Computed values

Q: What does PBEsol give for the Rh(V) (q = 0) defect in Rh3 V1 (space group No. 194) (24-atom cell)?
A: The density of electronic states g(E) within roughly 0.4 eV on either side of the Fermi level is 0.864 states/eV per atom.

Q: What does PBEsol give for a (1 0 0)-oriented LuVO3 perovskite surface (8.3 Å film) (remark: doubtful: the result may have an error that comes from the set-up or the analysis)?
A: The highest spin magnetic moment among all atomic sites is 1.511 Bohr magnetons.

Q: What does HSE06 give for the (110) surface of Pd4NiIn5 (space group P4/mmm) (9.0 Å film)?
A: The density of electronic states g(E) within roughly 0.2 eV on either side of the Fermi level is 0.304 states/eV per atom.

Task: estimate the HSE06 result for a (0 0 1)-oriented Rh4 Ru1 surface (space group No. 87) (3.8 Å film) (remark: doubtful: it includes the strain energy of another functional's geometry).
Answer: surface energy 2.77 J m⁻²

Task: estimate the BEEF-vdW result for a (0 1 0)-oriented Co3 Cu3 Ni1 surface (space group No. 44) (8.7 Å film).
Answer: vacuum work function 4.81 eV

Q: What does PET-OMat-S (machine-learned potential) give for Nb2Fe (space group I4/mcm)?
A: The bulk modulus is 178 GPa.

Q: What does HSE12 give for a (10-10)-oriented Mo4 Nb5 surface (space group No. 164) (7.8 Å film)?
A: The calculated band gap Eg is 0.00 eV.

Task: estimate the r2SCAN+D3(BJ)-ATM+SOC result for Pd substituting for Zr (4-fold site) in Zr3GeO8 (space group I-42m) (1 in 12) (remark: doubtful: it includes the strain energy of another functional's geometry).
Answer: substitutional energy 11.30 eV